Computed values

InZn2Ag3 [P-3m1] / r2SCAN, from the Fermi surface / average plasma frequency 7.59 eV
AlGa3Cu3 [P-3m1] / r2SCAN, from the Fermi surface / average plasma frequency 6.74 eV
OsWTa2 [Fm-3m] / r2SCAN, from the Fermi surface / average plasma frequency 3.75 eV
Ag3Cd2In [P2/c] / r2SCAN, from the Fermi surface / average plasma frequency 7.60 eV